First-principles data

crystal  case  method  remark  mean ICOHP of the intact back bonds to Al before the modification (surface Al bonded to 1 F of the added atoms) [eV]  mean ICOHP of the intact back bonds to Al after the modification (surface Al bonded to 1 F of the added atoms) [eV]
initially clean Al(110) after adsorption of 1.1 F atoms per nm²  0.90 nm² cell  r2SCAN+rVV10  from a provisional projection  -2.21  -1.93